crystal & functional & remark & result \\
\hline
AlH(CH$_3$)$_2$ + BH$_3$ → AlH$_2$(CH$_3$) + BH$_2$CH$_3$ (gas-phase ligand exchange) & PBE0-D3(BJ)//ωB97X-D3(BJ) & not checked against measurements & ΔH of reaction at 298 K -14.4 kJ/mol \\
the gas-phase reaction SnCl3(NMe2) → SnHCl3 + MeN=CH2 & r2SCAN-D4//PBE0-D3(BJ) & not checked against measurements & enthalpy change of the reaction at 298 K 102.4 kJ/mol \\